monoclinic HfO2 (space group P21/c), Sn on Hf's site next to interstitial N, charge 0, spin 1/2, about C1 symmetry, nucleus: Hf with 7 O at 2.10 to 2.26 Å and 1 N at 2.25 Å, 2.25 Å from the atom with the most spin; PBEsol on HSE06 geometries; net spin on the atom (in its Voronoi cell): 0.008 electrons